DFT results

- Ru₂Al₃ (I4/mmm): DFT-PBEsol (remark: without LO-TO splitting) highest zone-center phonon frequency 411 cm-1
- L12 CrPt3 (Pm-3m), +2.25% biaxial strain in the (110) plane: DFT (r2SCAN) (remark: without LO-TO splitting) highest zone-center phonon frequency 207 cm-1
- SrGeN₂ (I4̄2d): hybrid DFT (HSE06) (remark: without LO-TO splitting) highest zone-center phonon frequency 808 cm-1
- InGa₂Al₂Sb₅ (I4̄m2): PET-OMAD-S (machine-learned potential) (remark: without LO-TO splitting) highest zone-center phonon frequency 331 cm-1
- Sr₂NbO₄ (I4/mmm): HISS (remark: without LO-TO splitting) highest zone-center phonon frequency 638 cm-1
- Sn₃GeO₈ (P4̄m2), ε_biax = +2% in the (110) plane: r2SCAN+D3(BJ)-ATM (remark: without LO-TO splitting) highest zone-center phonon frequency 789 cm-1
- Hf₅Mo (Cmmm), cell parameters taken from Ta₅Mo: PET-MAD-S 1.6 (machine-learned potential) (remark: without LO-TO splitting) highest zone-center phonon frequency 218 cm-1
- Ga₃AlN₂As₂ (P3m1): DFT-PBEsol (remark: without LO-TO splitting) highest zone-center phonon frequency 586 cm-1
- Ag₂GaBSSe₃ (P1): DFT (r2SCAN) (remark: without LO-TO splitting) highest zone-center phonon frequency 596 cm-1
- Na3PSe4 (Pmn21), on the lattice of Ag3PSe4: DFT-PBEsol (remark: without LO-TO splitting) highest zone-center phonon frequency 454 cm-1
- cubic TiC, uniaxial strain ε = +2% along [111]: DFT (r2SCAN) (remark: without LO-TO splitting) highest zone-center phonon frequency 515 cm-1
- Ga₄P₃Sb (Amm2), cell parameters taken from In₄P₃Sb: DFT (r2SCAN) (remark: without LO-TO splitting) highest zone-center phonon frequency 275 cm-1